- Ba2O3Sr [P-3m1, #164]: DFT (LDA) lowest ω_opt(Γ) (< 0 if imaginary) 61.49 cm^-1
- C2MgMnO6 [R-3, #148], (10-10) in-plane biaxial strain of -1%: DFT-HSE06 lowest ω_opt(Γ) (< 0 if imaginary) 177.2 cm^-1